Calculated properties

Within DFT-r2SCAN, HfCo₄Pd [F4̄3m, No. 216] is found to have an electronic density of states N(EF) with SO coupling of 1.08 per eV per atom.
Within DFT-r2SCAN, Ca₂Pt₄Ga₃Bi [P4̄m2, No. 115] is found to have an electronic density of states N(EF) with SO coupling of 0.40 per eV per atom.